{"formula": "Ta at the Σ9 (111)/(-1-15)[1-10] asymmetric tilt grain boundary in fcc Cu", "case": "1.0 at/nm² of solute", "xc": "RPBE", "remark": "the same calculation in r2SCAN missed its lab check; a lower structure may exist", "segregation energy from its most stable site in bulk Cu (negative if bound) (most stable site) [eV]": -0.35}